Computed values

r²SCAN predicts that BaRu6O12 (P4/n) (remark: may be too low, without LO-TO splitting) has a high-frequency edge of the phonon DOS of 711 cm^-1.

r²SCAN predicts that BaAuO2 (C2/m) has a high-frequency edge of the phonon DOS of 632 cm^-1, a highest LO phonon frequency at Γ of 632 cm^-1, an average phonon wavenumber of 242 cm^-1, a ΘD from the first moment of the phonon DOS of 465 K, a width of the widest forbidden frequency range between phonon bands of 29 cm^-1 and a zero-point energy of 45.0 meV atom⁻¹.